Calculated properties

Compound	Space group	Functional	Result
monoclinic Mn2CrI6	No. 12	r²SCAN+rVV10	max. atomic moment 4.53 μ_B; volume magnetization μ_0M 0.00 T; energy gain of the FM state over the most stable alternative spin configuration -7 meV per magnetic atom
monoclinic Ba2Al2ZrO7	No. 15	r2SCAN	net spin moment 0.0 μB per atom